DFT results

[HSE06 (on a learned potential's structures, which DFT didn't relax again where its forces were small, with any size correction from that potential's own relaxations, and in HSE06's lattice)] VSiO3 in C2/c: copper interstitial migration energy along the most favorable pathway (HSE06) = 1.305 eV
[r2SCAN+U] Ga7Ti8IrF48 in P-1 (remark: the magnetic order is undecided): maximum local magnetic moment = 0.73 μB, magnetization = 0.12 T, energy advantage of parallel spin alignment over the best alternative arrangement = 0.0 meV per magnetic atom
[r2SCAN+rVV10] Bi4InS7 in Cm: modulus of rigidity = 13 GPa, Young's modulus of elasticity = 34 GPa
[r2SCAN meta-GGA] CaB2C6 in Amm2: CB to CB+1 separation ΔE at the CBM k-point = 2.65 eV, minimum VB1–VB2 splitting over states near the VBM = 2.94 eV, hole effective mass in the lightest direction = 0.12 mₑ, hole effective mass in the heaviest direction = 2.78 mₑ, magnitude of the exchange splitting of the valence band edge = 0.00 eV
[DFT (PBEsol)] BaHfN2 in P4/nmm: mean specific surface energy of the Wulff polyhedron = 0.90 J/m^2, fraction of the Wulff shape covered by the predominant {hkl} family = 45 %, flatness of the equilibrium crystal habit = 1.83, elongation of the Wulff shape = 1, sphericity Ψ of the equilibrium particle shape = 0.84, formation energy of a 5 nm nanoparticle = -1.301 eV atom⁻¹
[r2SCAN meta-GGA] Cu2CdSiSe4 in I-42m: D_calc = 5.42 g/cm³, formation energy with respect to competing phases = -3 meV atom⁻¹, cohesion energy = 3.43 eV atom⁻¹
[r2SCAN+rVV10] Sc5TlGa2 in I4/mcm, (112) slab: surface energy γ = 1.5 J/m^2
[r2SCAN meta-GGA] Eu3InO in Pm-3m, (110) slab: vacuum work function = 2.3 eV
[r2SCAN meta-GGA] Ca6SnO8 in Fm-3m, neutral Ca vacancy, Ca-rich: formation energy = 9.6 eV
[r2SCANh] 2H delafossite silver aluminum oxide: net spin moment = 0.0 μB/atom
[the study of a defect (r2SCAN+rVV10, against HSE06's band edges)] CdI2-type silicon disulfide in P-3m1, C in an interstitial position (C_i): ΔE_f of the defect at midgap under optimal growth conditions for its formation = 2.46 eV, formation energy of the interstitial with the Fermi level at midgap, referenced to the pure element = 2.46 eV
[r2SCAN meta-GGA] CuHg2GaTe4 in I-4: D_calc = 6.98 g/cm³, formation energy with respect to competing phases = 2 meV atom⁻¹, cohesion energy = 2.36 eV atom⁻¹
[r2SCAN with independent particles and HSE06's gap, where absorption reaches 1 per μm] Ca2V2O7 in P-1, gap: HSE06, wavelength: 589, thickness: 500 (remark: by direct transitions alone, 0.11 eV above the indirect gap): threshold energy hν for an absorption coefficient of 1 per micron = 4.67 eV
[r2SCAN+rVV10] wurtz-kesterite Li2ZnSnS4: formation energy = -1.0 eV atom⁻¹
[r2SCAN meta-GGA] MoNi5 in P-62m (remark: the magnetic order is undecided): maximum local magnetic moment = 0.21 μB, magnetization = 0.12 T, magnitude of the spin polarization at the Fermi level = 21 %, energy advantage of parallel spin alignment over the best alternative arrangement = 1 meV per magnetic atom
[r2SCAN meta-GGA] V5Ge4 in P212121: maximum local magnetic moment = 1.66 μB, magnetization = 0.00 T, magnitude of the spin polarization at the Fermi level = 0.00 %